Sc4InSnN2 in P-6m2 / r2SCAN / unscreened plasma frequency 3.92 eV / vF,rms 4.74 ×10⁵ m/s / ρλ 16.0 ×10⁻¹⁶ Ω m² / ωp,min 1.50 eV / maximum plasma frequency 4.68 eV / product of resistivity and electron mean free path along the most favourable axis 11.5 ×10⁻¹⁶ Ω m²
Nb14SnSb in Cmmm / r2SCAN / optical reflectivity R at 450 nm 53 % / optical reflectivity R at 550 nm 58 % / optical reflectivity R at 633 nm 62 % / optical reflectivity R at 650 nm 63 %
C₁₄H₂₀BN in P2₁/m / r2SCAN+rVV10 / energy above the convex hull 148 meV/atom / crystal binding energy relative to isolated atoms 4.71 eV/atom / D_calc 1.27 g/cm^3
Ac₂AgIrO₈ in P-1 / r2SCAN / modulus of the Ir atomic spin moment with SO coupling 0.47 Bohr magnetons
GdPd₂Cd in P6₃/mmc / r2SCAN / Fermi-level density of states 0.43 per eV per atom
CoCrTe₆ in R-3 / r2SCAN / density of states at the Fermi energy including spin-orbit interaction 0.36 per eV per atom
Ca₃Ni₂Sn₄ in C2/m / r2SCAN / CIE L* 73 / CIELAB a* 6 / b* value -3 / metric chroma C*ab 7
TlIr₂F₁₁ in Ibam / r2SCAN / Ir magnetic moment 0.87 Bohr magnetons
CoF₃ in C2/c / r2SCAN+U / Vzz at the Co nucleus 20.2 ×10²¹ V/m² / EFG asymmetry (Co) 0.28 / absolute value of eQV_zz/h at the cobalt nucleus 205 MHz / highest nuclear quadrupole resonance frequency of cobalt 43.6 MHz
Fe₂Pt₃Au in P4/mmm / r2SCAN / ratio of absorption cross-section to particle volume for a small sphere suspended in water at wavelengths of 400 to 700 nm 13 μm²/μm³ / ratio of absorption cross-section to particle volume for a small sphere suspended in water at wavelengths of 700 to 1350 nm 4.7 μm²/μm³
Y₂Pd₄ZnSi₃ in P-4m2 / r2SCAN / Si 3p electron count per atom (filled states) 3.0 / DOS-weighted average of E − EF over occupied Si 3p states -3.37 eV
YFe₁₁Si in C2/m / r2SCAN / 4d-projected local density of states at the Fermi level per eV per yttrium atom 0.49 / 3d-projected local density of states at the Fermi level per eV per iron atom 0.59 / 3p-projected local density of states at the Fermi level per eV per silicon atom 0.29